Simulation summary

SevenNet-l3i5 (machine-learned potential) predicts that tetragonal Ag₂MgSiTe₄ (I-42m) has an elastic constant C44 of 13.42 GPa, a polycrystalline Poisson's ratio ν (Hill average) of 0.361, a polycrystalline P-wave velocity of 3.213 km/s, a transverse elastic wave velocity in the polycrystal of 1.498 km/s and a ΘD (elastic) of 157.9 K.